First-principles data

A neutral Se antisite on the Pt site (Se_{Pt}) in 1T-PtSe2 [P-3m1] (under -2% of biaxial strain in the (0001) plane, 27-atom cell, Pt-rich) was studied in PET-OMat-S (machine-learned potential) (remark: doubtful: it includes the strain energy of another functional's geometry), where its formation energy equals 2.56 eV.